DFT results

monoclinic Ag4HgGe2S7 in Cc, #9 by r2SCAN+rVV10 => bulk modulus B_0 54 GPa
orthorhombic Ti3MoRh in Cmcm, #63 by r²SCAN => heat of formation -0.45 eV/atom
SmCoGa4 in Cmcm, interstitial H by r²SCAN (remark: 4f moments left out) => H binding energy (one added atom) -0.13 eV, change in cell volume induced by one extra hydrogen atom 2.9 Å^3, net spin moment change of the simulation cell after inserting one hydrogen atom 0.00 Bohr magnetons
orthorhombic PtAg2S in Cmcm, #63 by r²SCAN => density ρ 10.44 g cm⁻³, energy above the convex hull of competing phases 121 meV per atom, atomization energy per atom 3.73 eV/atom, DOS(E_F) 0.13 per eV per atom
BaV4O10 in P-1 by r2SCAN+U => average volume per atom 13.5 Å³/atom
monoclinic PrSc11Al12N24 in Pm, #6 by HSE06 => density ρ 3.62 g cm⁻³, energy above the convex hull of competing phases 210 meV per atom
X2-Sc2SiO5 in C2/c, (11-1) surface by r²SCAN => specific surface energy 1.20 J/m²
B in Pnnm, Cd on B's site by r2SCAN, against HSE06's band edges => donor ionization energy 0.60 eV, depth ΔE of the deepest defect level from the closer of E_c and E_v 1.01 eV
orthorhombic TaNiAl in Amm2, #38 by r²SCAN => density ρ 10.61 g cm⁻³, energy above the convex hull of competing phases 34 meV per atom, atomization energy per atom 5.86 eV/atom, DOS(E_F) 0.77 per eV per atom
rhombohedral BiSb3Te6 in R3m, #160, neutral missing antimony atom (v_Sb) by r2SCAN+rVV10 => change in net magnetic moment per vacancy 0.00 Bohr magnetons
LaMgAl4 in F-43m, (311) surface by r²SCAN => specific surface energy 0.80 J/m²
tetragonal Mg7WBe8Si16P32 in I-4, #82 by HSE06 => calculated VBM–CBM gap 0.84 eV